Computed values

| compound | space group | system | functional | remark | total spin moment m$_{s}$ of the cell [μ_B] | maximum local spin moment [μ_B] |
|---|---|---|---|---|---|---|
| CaFeP$_{2}$O$_{7}$ | P-1 | neutral missing O atom (site 7 of 7), cell size N$_{atoms}$ = 44 | DFT-PBEsol | - | 16 | 3.401 |
| K$_{2}$SnO$_{3}$ | Pnma | neutral missing K atom, cell size N$_{atoms}$ = 24 | DFT-PBEsol | - | 0.999 | 0.247 |
| MgO | - | As substitutional on O, 1 of 16 replaced | DFT-PBE | - | 1 | 0.777 |
| CuCo$_{4}$AlSe$_{8}$ | F-43m | As substitutional on Se (next to 3 Co and 1 Cu), 12.5% As substitution | mBJ | doubtful | 0.396 | 0.089 |